Compound & Functional & Remark & Result \\
\hline
the gas-phase ligand exchange Ti(N(CH3)2)3Cp + AlH3 → TiH(N(CH3)2)2Cp + AlH2(N(CH3)2) & transition-state theory with Eckart tunneling on PBE0-D3(BJ)//ωB97X-D3(BJ) & not checked against measurements; in ωB97M-V at 300 °C it's limited by collisions, so only an upper bound; part of the path wasn't followed, so the barrier may be higher; overstated, as the saddle lies below the reactants & log10 of the rate constant in cm³ molecule⁻¹ s⁻¹ (100 °C, high-pressure limit) -9.4; log10 of the rate constant in cm³ molecule⁻¹ s⁻¹ (200 °C, high-pressure limit) -9.3; log10 of the rate constant in cm³ molecule⁻¹ s⁻¹ (300 °C, high-pressure limit) -9.3; log10 of the rate constant in cm³ molecule⁻¹ s⁻¹ (400 °C, high-pressure limit) -9.3 \\
TiI₃* dissociation to TiI₂* + I* on the Ti₅Si₃(0001) surface exposing both Si and Ti & optB88-vdW//rev-vdW-DF2 & the same calculation in rev-vdW-DF2 missed its lab check; the saddle is mainly another motion than the bond's breaking & activation barrier from the adsorbed reactant 0.05 eV \\